Calculated properties

According to r²SCAN+rVV10, FeMoSe4Cl (space group #129) has a magnetic moment per atom of 0.1 μB/atom.